First-principles data

gaseous Si(NH2)(OMe)⁻, doublet, anion of: amido(methoxo)silicon
functional: ωB97X-D3(BJ)
remark: more diffuse functions might bind the anion more; the ion is at best metastable
q_Hirshfeld(Si): -0.32 e
sum of Hirshfeld atomic charges in the amido ligand: -0.28 e
methoxo ligand charge (Hirshfeld): -0.39 e
net Hirshfeld spin population at the Si site: 0.81
Hirshfeld spin on NH2: 0.08
Hirshfeld spin population on the methoxy ligand: 0.12

gaseous SiEt(NMe2)2, name: bis(dimethylamido)(ethyl)silicon
functional: ωB97X-D3(BJ)
q_Hirshfeld(Si): 0.28 e
sum of Hirshfeld atomic charges over the CH2CH3 ligand: -0.08 e
lowest Hirshfeld charge on a single dimethylamido ligand: -0.12 e
highest net Hirshfeld charge of any dimethylamide ligand: -0.08 e
net Hirshfeld spin population at the Si site: 0.65
Hirshfeld ρ_spin(C₂H₅): 0.11

gaseous SiMe2(NC4H8)⁺, singlet, cation of: dimethyl(pyrrolidino)silicon
functional: ωB97X-D3(BJ)
q_Hirshfeld(Si): 0.64 e
q_Hirshfeld per Me ligand: 0.08 e
Hirshfeld charge on the pyrrolidino ligand: 0.21 e

gaseous Si(CH2tBu)(OMe)3⁺, doublet, cation of: trimethoxy(neopentyl)silane
functional: ωB97X-D3(BJ)
q_Hirshfeld(Si): 0.61 e
Hirshfeld charge on the neopentyl ligand: 0.42 e
Hirshfeld charge per OMe ligand: -0.01 e
net Hirshfeld spin population at the Si site: 0.14
Hirshfeld spin population on the neopentyl ligand: 0.67
Hirshfeld α − β electron population on each methoxo ligand: 0.08

gaseous SiHClBr2⁻, doublet, anion of: dibromochlorosilane
functional: ωB97X-D3(BJ)
q_Hirshfeld(Si): 0.09 e
q_Hirshfeld(H): -0.10 e
q_Hirshfeld(Cl): -0.24 e
charge on each bromine atom by Hirshfeld partitioning: -0.38 e
net Hirshfeld spin population at the Si site: 0.52
net Hirshfeld spin population at the H site: 0.03

gaseous SiH2(PH3)⁻, doublet, anion of: dihydrido(phosphine)silicon
functional: ωB97X-D3(BJ)
q_Hirshfeld(Si): -0.41 e
charge from Hirshfeld population analysis on each terminal H bound to the central Si: -0.16 e
net Hirshfeld charge of the phosphine fragment: -0.27 e
net Hirshfeld spin population at the Si site: 0.58
Hirshfeld spin population per terminal H on the central Si: 0.02
integrated Hirshfeld spin density on the phosphine ligand: 0.38

gaseous SiCl2(NH2), name: amidodichlorosilicon
functional: ωB97X-D3(BJ)
q_Hirshfeld(Si): 0.30 e
charge on each chlorine atom by Hirshfeld partitioning: -0.13 e
sum of Hirshfeld atomic charges in the amido ligand: -0.04 e
net Hirshfeld spin population at the Si site: 0.65
Hirshfeld spin on each Cl: 0.11
Hirshfeld spin on NH2: 0.13

gaseous SiH3(OH), name: silanol
functional: ωB97X-D3(BJ)
q_Hirshfeld(Si): 0.38 e
charge from Hirshfeld population analysis on each terminal H bound to the central Si: -0.07 e
sum of Hirshfeld atomic charges over the OH ligand: -0.14 e

gaseous Si(CF3)4, name: tetrakis(trifluoromethyl)silane
functional: ωB97X-D3(BJ)
q_Hirshfeld(Si): 0.32 e
Hirshfeld charge on each trifluoromethyl ligand: -0.08 e

gaseous Si(iPr)Cl2, name: dichloro(isopropyl)silicon
functional: ωB97X-D3(BJ)
q_Hirshfeld(Si): 0.28 e
sum of Hirshfeld atomic charges over the isopropyl group: -0.02 e
charge on each chlorine atom by Hirshfeld partitioning: -0.13 e
net Hirshfeld spin population at the Si site: 0.69
Hirshfeld spin population on the isopropyl ligand: 0.12
Hirshfeld spin on each Cl: 0.10

gaseous SiCl2Br2, name: dibromodichlorosilane
functional: ωB97X-D3(BJ)
q_Hirshfeld(Si): 0.30 e
charge on each chlorine atom by Hirshfeld partitioning: -0.09 e
charge on each bromine atom by Hirshfeld partitioning: -0.06 e

gaseous Si(NH2)(OMe), name: amido(methoxo)silicon
functional: ωB97X-D3(BJ)
q_Hirshfeld(Si): 0.24 e
sum of Hirshfeld atomic charges in the amido ligand: -0.07 e
methoxo ligand charge (Hirshfeld): -0.17 e